First-principles data

tetragonal Cs$_{2}$WI$_{6}$ (I4/mmm); r2SCAN+rVV10; formation energy: -0.91 eV per atom
rhombohedral Ti$_{2}$Cu$_{2}$Be$_{15}$ (R$\bar{3}$m); DFT (r2SCAN); magnetic moment: 0.00 μB per atom
monoclinic Cs$_{2}$Cr$_{2}$Cl$_{5}$F (Cc); r2SCAN+U+rVV10; largest atomic moment: 3.10 μB; magnetisation: 0.00 T; lead of parallel spins over the best other order: -12.2 meV per magnetic atom
trigonal Mg$_{2}$Mo$_{3}$O$_{8}$ (P3m1); DFT (r2SCAN); magnetic moment: 0.00 μB per atom
cubic PtSbTe (P2$_{1}$3); DFT (r2SCAN); shear modulus: 43 GPa; Young's modulus: 113 GPa
Na3MoCl6 (P-31c); r2SCAN+rVV10; density: 2.59 g/cm³; energy above competing phases: 6 meV/atom; cohesive energy: 3.52 eV/atom; states at Fermi level: 0.00 per eV per atom
KHgBi (P63mc), no spin; hybrid DFT (HSE06); formation energy: -0.36 eV per atom
orthorhombic AlV$_{2}$O$_{5}$ (Fdd2); r2SCAN+U; volume: 11.5 Å³ per atom
monoclinic La$_{3}$RuO$_{4}$N$_{2}$ (Pc); DFT (r2SCAN); magnetic moment: 0.00 μB per atom
orthorhombic ZnAlSbTe (Pmm2); r2SCAN+rVV10; density: 4.95 g/cm³; energy above competing phases: 8 meV/atom; cohesive energy: 3.06 eV/atom
hexagonal MgAu$_{2}$Pb (P6$_{3}$/mmc); DFT (r2SCAN); calculated band gap: 0.00 eV
CoMn4Cr3F20 (P-1); r2SCAN+U; formation energy: -2.87 eV per atom